Simulation summary

When O<sub>15</sub>RaSr<sub>4</sub>Ti<sub>5</sub> (P4/mmm, tetragonal) is calculated with DFT (r2SCAN), the cell volume per atom is 12.2 Å³/atom.

We ran r²SCAN+rVV10 on C<sub>6</sub>H<sub>8</sub>Cu<sub>2</sub>I<sub>2</sub>N<sub>2</sub> (P-1, triclinic) and found that its B/G is 2.47, its longitudinal acoustic velocity is 2.75 km/s, its shear sound velocity is 1.41 km/s, its average acoustic velocity is 1.58 km/s, its T<sub>Debye</sub> is 203 K and its κ<sub>L</sub>,min is 0.58 W m-1 K-1.

When Br<sub>8</sub>K<sub>3</sub>Na<sub>3</sub>V (R-3m, rhombohedral) is calculated with r²SCAN+U+rVV10, the T<sub>CW</sub> is -0.80 K.

When PdRhTe (Pnma, orthorhombic) is calculated with DFT (r2SCAN), the N(E<sub>F</sub>) with SOC is 0.53 per eV per atom.

We ran DFT (r2SCAN) on AgCuZnZr (F-43m, cubic) and found that its small-sphere absorption in water over the 400–700 nm range is 19 μm²/μm³ and its small-sphere absorption in water over the 700–1350 nm range is 6.4 μm²/μm³.

When ZnCrF5 (C2/c) is calculated with hybrid DFT (HSE06), the theoretical electronic band gap is 4.75 eV.

We ran DFT (r2SCAN) on Hf<sub>2</sub>N<sub>2</sub>Sc (Immm, orthorhombic) (remark: metallic, and in good metals electrons carry most of the heat) and found that its electron thermal conductivity k<sub>e</sub> at 300 K (WF law) is 21 W m-1 K-1, its B/G is 1.58, its longitudinal acoustic velocity is 5.69 km/s, its shear sound velocity is 3.34 km/s, its average acoustic velocity is 3.70 km/s, its T<sub>Debye</sub> is 457 K and its κ<sub>L</sub>,min is 1.2 W m-1 K-1.

When AgIr<sub>5</sub>S<sub>8</sub> (F-43m, cubic) is calculated with DFT (r2SCAN), the shortest Ir–S bond length is 2.34 Å and the shortest Ag–S bond length is 2.43 Å.

When CuF<sub>8</sub>K<sub>2</sub> (C2/m, monoclinic) is calculated with DFT (r2SCAN), the hole mass along the b-axis is 16 mₑ.

We ran DFT (r2SCAN) on NbO<sub>4</sub>Zr (P2<sub>1</sub>/c, monoclinic) and found that its cell volume per atom is 12.4 Å³/atom.

We ran DFT (r2SCAN) on Ba<sub>2</sub>BiPd<sub>6</sub>Zn (C2/m, monoclinic) and found that its electron occupation of the 5p subshell per barium atom is 6.0, its barycentre of the filled part of the Ba 5p band referenced to the Fermi energy is -13.58 eV, its electron occupation of the 4d subshell per palladium atom is 9.5, its barycentre of the filled part of the Pd 4d band referenced to the Fermi energy is -2.58 eV, its electron occupation of the 3d subshell per zinc atom is 10 and its barycentre of the filled part of the Zn 3d band referenced to the Fermi energy is -7.04 eV.

When Nb3W2Mo (Imma) is calculated with DFT (r2SCAN), the small-sphere absorption in water over the 400–700 nm range is 12 μm²/μm³ and the small-sphere absorption in water over the 700–1350 nm range is 3.9 μm²/μm³.